DFT results

PET-OMat-S (machine-learned potential) gives Al6 Co4 Ni1 Rh1 (Imm2, No. 44) ([001] axis strained uniaxially by -0.5%) an energy relative to the unstrained cell of 0.198 meV/atom and a uniaxial stress, positive in tension of -1.053 GPa.